Computed values

Crystal; System; Functional; Remark; Result
bare Cu(110) substrate; ordered monolayer of the carboxylic acid C19H38O2 (R-COOH → RCOO* + ½ H2, R = octadecyl), molecular coverage 5.58 nm⁻², 1 per periodic cell; r2SCAN+rVV10 on rev-vdW-DF2 geometries; "not checked against measurements; a thicker slab binds a little more weakly"; grafting energy per molecule from the vapour onto the ungrafted surface (favourable when negative) -2.83 eV
bare Ir(111) substrate; ordered monolayer of the carboxylic acid C12H24O3 (R-COOH → RCOO* + ½ H2, R = 11-hydroxyundecyl), molecular coverage 4.49 nm⁻², 2 per periodic cell; rev-vdW-DF2; "not checked against measurements; a thicker slab probably binds a little more strongly"; "grafting energy per molecule from the vapour onto the ungrafted surface (favourable when negative) -1.69 eV; energy change per unit area on reaction of the gas with the uncoated surface (negative if energy is released) -7.6 eV/nm²"
hydroxylated wurtzite ZnO(0001), with 5.6 bridging OH per nm²; ordered monolayer of the aminosilane C8H21NSi (O-H* + R-SiMe2(NMe2) → O-SiMe2R* + HNMe2, R = butyl), molecular coverage 2.22 nm⁻², 2 per periodic cell; rev-vdW-DF2; "not checked against measurements; the polar slab has an unscreened field"; "grafting energy per molecule from the vapour onto the ungrafted surface (favourable when negative) -1.08 eV; energy change per unit area on reaction of the gas with the uncoated surface (negative if energy is released) -2.4 eV/nm²"
pristine (001) facet of monoclinic-phase WO3; ordered monolayer of the carboxylic acid C7H5F9O2 (R-COOH → RCOO* + H*, R = 1H,1H,2H,2H-perfluorohexyl, H* on a surface anion), molecular coverage 1.84 nm⁻², 1 per periodic cell; rev-vdW-DF2; "not checked against measurements; protons moved, so the layer isn't quite the equation's product"; "grafting energy per molecule from the vapour onto the ungrafted surface (favourable when negative) -1.67 eV; energy change per unit area on reaction of the gas with the uncoated surface (negative if energy is released) -3.1 eV/nm²"
bare CoSi2(111), ending in a Si-Co-Si trilayer; ordered monolayer of the thiol C12H26S (R-SH → RS* + ½ H2, R = dodecyl), molecular coverage 3.28 nm⁻², 2 per periodic cell; BEEF-vdW on rev-vdW-DF2 geometries; not checked against measurements; "grafting energy per molecule from the vapour onto the ungrafted surface (favourable when negative) -1.92 eV; work function of the unfunctionalized surface 5.37 eV"
bare rutile SnO2(110); ordered monolayer of the phosphonic acid C10H6F17O3P (R-PO(OH)2 → RPO3H* + H*, R = 1H,1H,2H,2H-perfluorodecyl, H* on a surface anion), molecular coverage 2.33 nm⁻², 1 per periodic cell; rev-vdW-DF2; "not checked against measurements; sensitive to the slab's thickness; protons moved, so the layer isn't quite the equation's product"; "grafting energy per molecule from the vapour onto the ungrafted surface (favourable when negative) -4.36 eV; energy change per unit area on reaction of the gas with the uncoated surface (negative if energy is released) -10.2 eV/nm²"
bare AlN(10-10); ordered monolayer of the sulfonic acid C10H5F17O3S (R-SO3H → RSO3* + H*, R = 1H,1H,2H,2H-perfluorodecyl, H* on a surface anion), 2.16 molecules per nm², 1 per cell; optB88-vdW on rev-vdW-DF2 geometries; not checked against measurements; grafting energy per molecule from the vapour onto the ungrafted surface (favourable when negative) -6.16 eV
bare W(110) substrate; ordered monolayer of the sulfonic acid C18H38O3S (R-SO3H → RSO3* + ½ H2, R = octadecyl), molecular coverage 3.54 nm⁻², 1 per periodic cell; r2SCAN+rVV10 on rev-vdW-DF2 geometries; not checked against measurements; "grafting energy per molecule from the vapour onto the ungrafted surface (favourable when negative) -4.05 eV; work function of the unfunctionalized surface 5.02 eV"
unmodified RuAl (110) surface; ordered monolayer of the alkyne C8H6 (R-C≡CH → RCC* + ½ H2, R = phenyl), molecular coverage 3.19 nm⁻², 2 per periodic cell; optB88-vdW on rev-vdW-DF2 geometries; "not checked against measurements; r2SCAN+rVV10's magnetism here may be an artefact"; grafting energy per molecule from the vapour onto the ungrafted surface (favourable when negative) -2.46 eV
bare Rh(111) substrate; ordered monolayer of the phosphonic acid C18H39O3P (R-PO(OH)2 → RPO3H* + ½ H2, R = octadecyl), molecular coverage 4.6 nm⁻², 2 per periodic cell; BEEF-vdW on rev-vdW-DF2 geometries; not checked against measurements; "grafting energy per molecule from the vapour onto the ungrafted surface (favourable when negative) -2.22 eV; work function of the unfunctionalized surface 5.36 eV"
4H-SiC(0001), with one OH on each top Si atom; ordered monolayer of the aminosilane C16H34F3NSi (O-H* + R-SiMe2(NMe2) → O-SiMe2R* + HNMe2, R = 12,12,12-trifluorododecyl), 2.04 molecules per nm², 1 per cell; r2SCAN+rVV10 on rev-vdW-DF2 geometries; "not checked against measurements; on the hexagonally stacked one of this polytype's two terraces; the reference surface relaxed to a lower form"; grafting energy per molecule from the vapour onto the ungrafted surface (favourable when negative) -1.10 eV
unmodified GaN (10-10) surface; ordered monolayer of the phosphonic acid C6H7O3P (R-PO(OH)2 → RPO3H* + H*, R = phenyl, H* on a surface anion), molecular coverage 2.43 nm⁻², 2 per periodic cell; optB88-vdW on rev-vdW-DF2 geometries; "not checked against measurements; protons moved, so the layer isn't quite the equation's product"; grafting energy per molecule from the vapour onto the ungrafted surface (favourable when negative) -5.53 eV
bare Al(111) substrate; ordered monolayer of the carboxylic acid C19H38O2 (R-COOH → RCOO* + ½ H2, R = octadecyl), molecular coverage 4.15 nm⁻², 2 per periodic cell; rev-vdW-DF2; "not checked against measurements; a thicker slab binds a little more weakly"; "grafting energy per molecule from the vapour onto the ungrafted surface (favourable when negative) -3.26 eV; energy change per unit area on reaction of the gas with the uncoated surface (negative if energy is released) -13.5 eV/nm²"
bare Ni(111); ordered monolayer of the phosphonic acid C12H27O3P (R-PO(OH)2 → RPO3* + H2, R = dodecyl), 3.21 molecules per nm², 1 per cell; r2SCAN+rVV10 on rev-vdW-DF2 geometries; not checked against measurements; "grafting energy per molecule from the vapour onto the ungrafted surface (favourable when negative) -2.20 eV; work function of the unfunctionalized surface 5.02 eV"
bare Pt(111); ordered monolayer of the phosphonic acid C2H7O3P (R-PO(OH)2 → RPO3H* + ½ H2, R = ethyl), 4.28 molecules per nm², 2 per cell; rev-vdW-DF2; not checked against measurements; "grafting energy per molecule from the vapour onto the ungrafted surface (favourable when negative) -0.94 eV; energy change per unit area on reaction of the gas with the uncoated surface (negative if energy is released) -4.0 eV/nm²; work function of the unfunctionalized surface 5.99 eV"
bare Nb(110) substrate; ordered monolayer of the thiol C8H18S (R-SH → RS* + ½ H2, R = octyl), molecular coverage 5.21 nm⁻², 2 per periodic cell; optB88-vdW on rev-vdW-DF2 geometries; not checked against measurements; grafting energy per molecule from the vapour onto the ungrafted surface (favourable when negative) -3.35 eV